Computed values

| compound | symmetry | expt. | method | result |
|---|---|---|---|---|
| Sc₂In₃BN₆ | Cm, #8 | - | PBE | V/N 14 A^3/atom |
| alpha-manganese telluride | P6₃/mmc, #194 | ordered moment = 5 μB (NiAs type, for Mn) | PBE | average Fermi velocity 2.919 10⁵ m/s; highest spin moment of any atom 3.858 μ_B |